First-principles data

optB88-vdW on rev-vdW-DF2 geometries gives an ordered monolayer of the thiol C12H26S (R-SH → RS* + H*, R = dodecyl, H* on a surface anion) on bare tetragonal SrTiO3(001), SrO-ended (packing density 4.95 molecules/nm², 3 per supercell) (remark: not checked against measurements; protons moved, so the layer isn't quite the equation's product) a SAM formation energy per molecule vs the unfunctionalized surface and gas-phase precursor (negative if exothermic) of -2.56 eV.